{"compound": "HfNAt", "space_group": "Pmmn", "system": "sheet, 2 layers", "method": "HSE06+D3", "mean nearest-neighbour (NN) spacing [angstrom]": 2.421, "out-of-plane distance between the outermost atoms [angstrom]": 16.24, "average spacing between neighboring layers [angstrom]": 9.863}
{"compound": "L10 NiFe", "space_group": "P4/mmm", "system": "(110) face, t_film = 7.0 Å", "method": "PBEsol", "mean nearest-neighbour (NN) spacing [angstrom]": 2.444, "geometric slab thickness excluding atomic radii [angstrom]": 5.277, "min. internuclear distance [angstrom]": 2.432}
{"compound": "Cs2SrMnBr6", "space_group": "P-3m1", "system": "(10-10) face, t_film = 20.0 Å", "method": "HSE06", "mean nearest-neighbour (NN) spacing [angstrom]": 2.950, "geometric slab thickness excluding atomic radii [angstrom]": 18.15, "min. internuclear distance [angstrom]": 2.698}
{"compound": "Rh3Cu4", "space_group": "I4/mmm", "system": "(110) face, t_film = 7.5 Å", "method": "r2SCAN", "mean nearest-neighbour (NN) spacing [angstrom]": 2.494, "geometric slab thickness excluding atomic radii [angstrom]": 5.596, "min. internuclear distance [angstrom]": 2.440}
{"compound": "Ca2PtAs2", "system": "(001)-oriented film, roughly 10 angstroms thick, using the ordered phase's crystallographic axes, outermost arsenic atoms replaced by phosphorus", "method": "PBEsol", "mean nearest-neighbour (NN) spacing [angstrom]": 2.613, "out-of-plane distance between the outermost atoms [angstrom]": 7.402, "shortest interatomic distance between a substituted site and the remainder of the film [angstrom]": 2.373}
{"compound": "InAlBSb3", "space_group": "Imm2", "system": "(010) surface, 8.3 Å film", "method": "r2SCAN", "mean nearest-neighbour (NN) spacing [angstrom]": 2.513, "geometric slab thickness excluding atomic radii [angstrom]": 6.768, "min. internuclear distance [angstrom]": 2.260}
{"compound": "NaSrAs", "space_group": "F-43m", "system": "(110) surface, 7.6 Å film", "method": "HSE06", "mean nearest-neighbour (NN) spacing [angstrom]": 3.050, "geometric slab thickness excluding atomic radii [angstrom]": 5.075, "min. internuclear distance [angstrom]": 3.035}
{"compound": "Hf2NbVN4", "space_group": "Cm", "system": "(010) face, t_film = 7.8 Å", "method": "r2SCAN", "mean nearest-neighbour (NN) spacing [angstrom]": 2.057, "geometric slab thickness excluding atomic radii [angstrom]": 6.330, "min. internuclear distance [angstrom]": 1.923}
{"compound": "ZrTa3Ga2", "space_group": "Fmm2", "system": "(110) face, t_film = 4.5 Å", "method": "r2SCAN", "mean nearest-neighbour (NN) spacing [angstrom]": 2.656, "geometric slab thickness excluding atomic radii [angstrom]": 3.016, "min. internuclear distance [angstrom]": 2.590}
{"compound": "AuIn8", "space_group": "I4/mmm", "system": "(100) face, t_film = 19.6 Å", "method": "r2SCAN", "mean nearest-neighbour (NN) spacing [angstrom]": 3.033, "geometric slab thickness excluding atomic radii [angstrom]": 17.98, "min. internuclear distance [angstrom]": 2.922}
{"compound": "V4Pt5Au", "space_group": "P4/mmm", "system": "(110) surface, 5.7 Å film", "method": "r2SCAN", "mean nearest-neighbour (NN) spacing [angstrom]": 2.606, "geometric slab thickness excluding atomic radii [angstrom]": 4.091, "min. internuclear distance [angstrom]": 2.507}
{"compound": "Ga4NAs2Sb", "space_group": "I-42m", "system": "(100) surface, 13.8 Å film", "method": "r2SCAN", "mean nearest-neighbour (NN) spacing [angstrom]": 2.201, "geometric slab thickness excluding atomic radii [angstrom]": 11.89, "min. internuclear distance [angstrom]": 1.973}
{"compound": "Ba2Ta2O7", "space_group": "C2/m", "system": "(110) face, t_film = 18.6 Å", "method": "HSE06", "mean nearest-neighbour (NN) spacing [angstrom]": 1.981, "geometric slab thickness excluding atomic radii [angstrom]": 17.33, "min. internuclear distance [angstrom]": 1.814}
{"compound": "Ti6Ni2N", "space_group": "C2/m", "system": "(100) face, t_film = 15.1 Å", "method": "r2SCAN", "mean nearest-neighbour (NN) spacing [angstrom]": 2.225, "geometric slab thickness excluding atomic radii [angstrom]": 15.35, "min. internuclear distance [angstrom]": 2.041}
{"compound": "La4RuIr", "space_group": "Cmmm", "system": "(010) face, t_film = 14.2 Å", "method": "r2SCAN", "mean nearest-neighbour (NN) spacing [angstrom]": 2.814, "geometric slab thickness excluding atomic radii [angstrom]": 13.17, "min. internuclear distance [angstrom]": 2.720}
{"compound": "SrPdP", "space_group": "P-6m2", "system": "(11-20) face, t_film = 8.2 Å", "method": "r2SCAN", "mean nearest-neighbour (NN) spacing [angstrom]": 2.593, "geometric slab thickness excluding atomic radii [angstrom]": 6.190, "min. internuclear distance [angstrom]": 2.307}